{"compound": "elementary step Si2Cl6* → SiCl2SiCl3* + Cl* on CoSi2(111) (Si termination) with acac pre-adsorbed at 3.4 per nm²", "system": "1.49 nm² cell, acac: acetylacetonate", "method": "r2SCAN+rVV10//rev-vdW-DF2", "remark": "the same calculation in rev-vdW-DF2 missed its lab check on clean surfaces' barriers; the surface itself rearranges; the layer rearranges into a lower form than its reference; the layer has a lower arrangement that the search missed; counts from the reactant's rearranged layer; the top may be too high, as its layer is in a higher form than the reactant's; the barrier may be too low, as DFT didn't follow the whole path", "forward barrier E_a,fwd, referenced to the adsorbed reactant [eV]": 2.00}
{"compound": "In-Zn-O in the amorphous phase (In:Zn at. ratio 1:5)", "system": "Zn atom (bonded to 3 O; to 4 O without the defect; 2.37 Å from the defect) at an O vacancy (charge 0; the missing O was bonded to 1 In and 3 Zn; nearest metals Zn at 1.5 Å, Zn at 2.0 Å, Zn at 2.4 Å, In at 2.5 Å and Zn at 3.1 Å)", "method": "r²SCAN", "remark": "such values missed their lab check; a learned potential made the glass", "⁶⁷Zn NMR quadrupolar coupling parameter C_Q [MHz]": 38.8, "asymmetry η_Q of the quadrupole coupling tensor": 0.46}
{"compound": "bare β-Si3N4(0001)", "system": "Si atom (in H6NSi3; bonded to 2 H and N, and to N of the surface; Si-N 1.76 Å, Si-surface N 1.78 Å; one of 2 alike) of reacted trisilylamine (split into H6NSi3 (on N and Si) and 3 × H (on Si)), coverage 0.67 per nm²", "method": "r2SCAN ΔSCF on r2SCAN+rVV10 geometries", "remark": "its lab check passed, but had no case like this; the surface is metastable, as it has a lower form; other products may be lower", "E_B(Si 2p3/2) (adsorbate-free surface E_vac = 0, calibrated to one experimental line) [eV]": 107.43, "Si 2p3/2 core-level shift with respect to the substrate line [eV]": 0.62, "Si 2p3/2 core-level shift excluding final-state screening, relative to the same line of the substrate [eV]": 0.39, "final-state contribution to the Si 2p3/2 core-level shift relative to the substrate peak [eV]": 0.23}
{"compound": "In-Ga-O in the amorphous phase (In:Ga at. ratio 1:1)", "system": "Ga atom (with a share of the trapped electrons; neighbours O at 1.90, 1.93 and 1.93 Å; nearest metal Ga at 2.66 Å; 1.64 Å from the defect) at an O vacancy (charge 0; the missing O was bonded to 3 Ga; nearest metals Ga at 1.5 Å, Ga at 1.6 Å, Ga at 2.4 Å, In at 3.4 Å and Ga at 3.4 Å)", "method": "LAK ΔSCF on r2SCAN geometries", "remark": "not checked against measurements; a learned potential made the glass", "core-electron binding energy shift ΔCEBE of Ga 2p from the Ga mean in the defect-free film [eV]": -0.36}
{"compound": "gas-phase ion-pair formation e⁻ + MoF5(hmds) → MoF4(hmds)⁺ + F⁻ + e⁻", "system": "hmds: bis(trimethylsilyl)amido", "method": "B2GP-PLYP-D3(BJ)//ωB97X-D3(BJ)", "remark": "not checked against measurements", "0 K thermochemical limit for the reaction [eV]": 7.41}
{"compound": "amorphous Al2O3 with 7.2 F per nm²", "system": "ligand transfer F* + AlCl3 → Cl* + AlFCl2, which hands Cl to a top Al atom (originally bonded to 2 O and 2 F), 1.11 nm² cell", "method": "transition-state theory on rev-vdW-DF2//r2SCAN+rVV10", "remark": "r2SCAN+rVV10 missed its lab check on barriers; one patch of a glass that a learned potential made; the barrier may be largely the molecule's release from another site; the products lie above the transition state; the surface is metastable, as it has a lower form", "common logarithm of the elementary-step rate constant in s⁻¹ at 150 °C, referenced to the adsorbed state": 2.3, "common logarithm of the elementary-step rate constant in s⁻¹ at 250 °C, referenced to the adsorbed state": 4.2, "common logarithm of the elementary-step rate constant in s⁻¹ at 350 °C, referenced to the adsorbed state": 5.5}
{"compound": "CF2 at the mono-F-terminated Si(111) surface, one F per topmost Si", "system": "coverage 0.87 per nm², reacted: CF3 (with F from the surface, on Si)", "method": "ωB97M-V//r2SCAN+rVV10", "remark": "not checked against measurements; an idealized termination; other products may be lower", "E_ads for reactive adsorption from the gas phase (negative if exothermic) [eV]": -1.17}
{"compound": "reconstructed bare monoclinic HfO2(001) with O then replaced by S at 2.8 per nm²", "system": "recoil ejection of Hf from the surface, kick along the outward normal to the Hf atom, which has 4 Hf-O and 2 Hf-S bonds to the surface and lies 1.16 Å below the highest atom, 1.06 nm² cell at 0 K, one trajectory after a recoil of 16.98 eV, the departing fragment being the kicked atoms with any ligands that hung on them, less any that have broken away", "method": "r2SCAN molecular dynamics", "surface-ward force on the departing fragment at 117.97 fs [eV/Å]": 5.17, "surface-ward force on the departing fragment at 154.83 fs [eV/Å]": 2.15, "surface-ward force on the departing fragment at 209.59 fs [eV/Å]": -0.57, "surface-ward force on the departing fragment at 270.78 fs [eV/Å]": -2.80, "surface-ward force on the departing fragment at 321.13 fs [eV/Å]": 2.09}
{"compound": "clean m-ZrO2(-111)", "system": "Mo atom (bonded to O and 4 Cl, and to O of the surface) of intact adsorbed MoOCl4, coverage 0.75 × 10¹⁴ cm⁻²", "method": "PBEsol ΔSCF on r2SCAN+rVV10 geometries", "remark": "its lab check passed, but had no case like this; partly dissociated, with a bond stretched by over 18%; its calibration, in a metal, may not carry over; less sure, as electrons probably drifted into a level that the hole pulls down; functionals disagree widely; less sure for a transition metal in a compound", "E_B(Mo 3d5/2) (adsorbate-free surface E_vac = 0, calibrated to one experimental line) [eV]": 237.19}
{"compound": "clean (10-10) surface of GaN", "system": "reaction NH3(g) → NH2* + H* (dissociative adsorption; NH2 goes to the Ga atom and H to the N atom) at two top atoms that face each other across a trough (bare Ga and bare N), 1.32 nm² supercell", "method": "HSE06-D3(BJ)//r2SCAN+rVV10", "remark": "not checked against measurements", "adsorption energy before reaction, E(adsorbed) − E(separated) [eV]": -1.64, "product energy referenced to the separated reactants [eV]": -1.71}
{"compound": "aqueous conversion of [Ge(C3H2O4)2(OH)(H2O)]⁻ (octahedral, singlet, ligand bound by 4 carboxyl O) to [Ge(C3H2O4)2(OH)]⁻ (trigonal bipyramidal, singlet, ligand bound by 4 carboxyl O)", "system": "balanced by liquid water; ligand, in any protonation state: malonate", "method": "LC-ωPBE-D3(BJ)/SMD//B3LYP-D4 with no outer waters", "remark": "not checked against measurements", "ΔG⦵ at 25 °C [kJ mol⁻¹]": 3.2}
{"compound": "gallium(III) arsenide", "system": "Te–vacancy defect pair (Te_As–V_Ga), charge -1, spin 1/2, about Cs symmetry, nucleus: As with 4 Ga at 2.45 to 2.47 Å, 4.05 Å from the atom with the most spin", "method": "HSE06", "remark": "sensitive to the k-mesh; the isotropic part lacks core polarization; in a test radical the isotropic part was over 25% off the all-electron value", "⁷⁵As isotropic hfcc [MHz]": 18.3, "axial hyperfine interaction parameter b for ⁷⁵As (where A∥ = a + 2b) [MHz]": 15.3}
{"compound": "In-Ga-O in the amorphous phase (In:Ga at. ratio 2:1)", "system": "O atom (bonded to 4 In at 2.12 to 2.26 Å), undefected host, quenched structure no. 7", "method": "r²SCAN", "remark": "such values missed their lab check; a learned potential made the glass", "oxygen-17 quadrupolar coupling C_Q [MHz]": 4.72, "asymmetry η_Q of the quadrupole coupling tensor": 0.42}
{"compound": "intermediate of the gas-phase ligand exchange RhCl3 + Al(N(CH3)2)3 → Rh(N(CH3)2)Cl2 + Al(N(CH3)2)2Cl", "system": "singlet state, old and new bonds both present", "method": "ωB97X-D3(BJ)", "Al-Cl bond distance (bond that forms during the reaction) [Å]": 2.22, "Mayer bond index of the Al-Cl bond that the reaction creates": 0.81}
{"compound": "Q³ α-cristobalite SiO2(101) surface (4.9 SiOH nm⁻²)", "system": "band of the umbrella of CH3 bonded to Hf (one mode per cell) at the reacting site after the step O-H* + Hf(MeCp)2Me(OMe) → O-Hf(MeCp)Me(OMe)* + MeCpH, 1.6 nm² surface cell", "method": "GGA-PBEsol", "remark": "not checked against measurements; the product may have lower forms; rough, from few k-points", "sum of the two in-plane components of the infrared intensity per cell [km/mol]": 8.9}
{"compound": "In-Zn-O in the amorphous phase (In:Zn at. ratio 2:1)", "system": "O atom (bonded to 4 In; 3.10 Å from the defect) at an O vacancy (charge +2; the missing O was bonded to 3 In; nearest metals In at 2.0 Å, In at 2.3 Å, Zn at 3.3 Å, In at 3.3 Å and In at 3.6 Å)", "method": "HSE06 on r2SCAN geometries", "remark": "such values missed their lab check; a learned potential made the glass; the structure isn't a minimum in HSE06; includes a lasting rearrangement of the glass", "oxygen-17 quadrupolar coupling C_Q [MHz]": -2.19}